Formula, Space group, System, Method, Remark, Result
Hf3Ta2C5 (hafnium tantalum carbide), C2/m, "neutral vacant C site (VC) (site 2 of 3), 30-atom cell", r2SCAN, -, mean outward shift of the defect site's first shell of neighbours 0.116 Å; largest shift of a host atom 0.158 Å
Al3InP3Sb, R3m, -, HSE06, -, calculated widest gap near the Fermi level 1.129 eV; calculated gap between filled and empty levels 1.129 eV
Ba6Ni5O15 (barium nickel oxide), R32, "Au substitutional on Ni (AuNi) (site 2 of 3), 1 in 5", HSE06, doubtful: it includes the strain energy of another functional's geometry, substitution energy 3.2 eV
CoInSn, P4/mbm, -, r2SCAN, -, density of states within about 0.4 eV of the Fermi level 0.633 states/eV per atom